First-principles data

## amorphous SiO2 with 4.1 OH per nm², Si atom (in C2H7OSi; bonded to O and 2 C, and to O of the surface) of the adsorbed product of the step O-SiMe2(NMe2)* + H2O → O-SiMe2(OH)* + HNMe2 (earlier: SiMe2(NMe2)2 binds at O-H and loses NMe2 as HNMe2), coverage 0.69 per nm²
PBEsol ΔSCF on r2SCAN+rVV10 geometries results
remark: not checked against measurements; one small patch, and a learned potential made the glass; the surface is metastable, as it has a lower form; the product may have lower forms
Si 2p3/2 core-electron binding energy shift (ΔCEBE) relative to Si attached to 2 N and 2 C in gaseous (Me2N)2SiMe2: 1.40 eV

## bare alpha-Al2O3 (0001), Si atom (in Cl2HSi; bonded to H and 2 Cl, and to O of the surface) of reacted SiHCl3 (split into Cl2HSi (on Al and O) and Cl (on Al)), adsorbed at a surface density of 0.73 × 10¹⁴ per cm²
HSE06 ΔSCF on r2SCAN+rVV10 geometries results
remark: not checked against measurements; other products may be lower
ΔBE(Si 2p3/2) vs. Si bonded to H and 3 Cl in SiHCl3(g): -1.04 eV